[r²SCAN] HfFe3Si2 [C2/m]: heat of formation = -0.41 eV atom⁻¹
[r²SCAN] CeOSe [P4/nmm]: heat of formation = -2.87 eV atom⁻¹
[r²SCAN+U+rVV10] RbCdFe2Cl8 [C2/m, No. 12]: heat of formation = -1.31 eV atom⁻¹
[r²SCAN] Sr6N3Br2Cl [P-3m1, No. 164]: heat of formation = -1.57 eV atom⁻¹
[r²SCAN] YScZn4 [Immm, No. 71]: heat of formation = -0.41 eV atom⁻¹
[r²SCAN] SrZnOTe [Pnma, No. 62]: heat of formation = -1.79 eV atom⁻¹
[r²SCAN] Na2CuAlP2 [Ibam]: heat of formation = -0.58 eV atom⁻¹
[r²SCAN+rVV10] Y4RhTe2Se [P2/m, No. 10]: heat of formation = -1.51 eV atom⁻¹
[r²SCAN+rVV10] BaAcGaS4 [P2_1/m, No. 11]: heat of formation = -1.99 eV atom⁻¹
[r²SCAN+rVV10] C7H7BrO [P2_1, No. 4]: heat of formation = -0.15 eV atom⁻¹
[r²SCAN] Hf2CrNi9 [P4/mmm, No. 123]: heat of formation = -0.29 eV atom⁻¹
[r²SCAN+rVV10] BaB2S4 [R-3, No. 148]: heat of formation = -1.13 eV atom⁻¹
[r²SCAN] Pu2Ni2Sn [P4/mbm, No. 127]: heat of formation = -0.40 eV atom⁻¹
[r²SCAN+rVV10] K4As2Se5 [P21/c]: heat of formation = -0.95 eV atom⁻¹
[r²SCAN] LiZrNiAl [F-43m, No. 216]: heat of formation = -0.52 eV atom⁻¹
[r²SCAN+rVV10] Na2OsCl6 [R-3, No. 148]: heat of formation = -1.33 eV atom⁻¹ [expt.: Na2OsCl6 (phase not stated): formation enthalpy = -1237.6 kJ/mol]
[r²SCAN] Ca7Mg6Si14 [P6/mmm, No. 191]: heat of formation = -0.34 eV atom⁻¹
[r²SCAN] CaMn4S8 [R-3m]: heat of formation = -1.05 eV atom⁻¹
[r²SCAN+U] Mn5(HAsO4)2(AsO4)2·10H2O [P-1, No. 2]: heat of formation = -1.40 eV atom⁻¹
[r²SCAN+rVV10] C6H4AgN3O3 [P-1, No. 2]: heat of formation = -0.31 eV atom⁻¹
[r²SCAN+rVV10] C18H15Cl2NO3 [P-1, No. 2]: heat of formation = -0.14 eV atom⁻¹
[r²SCAN+rVV10] BaP [Pbca, No. 61]: heat of formation = -1.23 eV atom⁻¹
[r²SCAN] SrRh6Sb3As [P-6m2, No. 187]: heat of formation = -0.60 eV atom⁻¹
[r²SCAN+rVV10] ordered Cs0.5Na0.5ZnBr3 [C2/c, No. 15]: heat of formation = -1.35 eV atom⁻¹